Simulation summary

Calculations on Mo₃Ru₂N (P4₁32) with DFT-r2SCAN yield a modulus of rigidity (G) of 115 GPa, an elastic modulus (E) of 308 GPa, a Poisson ratio of 0.34, a crystallographic density D_x of 10.7 g/cm3, a bulk modulus (K) of 318 GPa and an A^U of 0.02.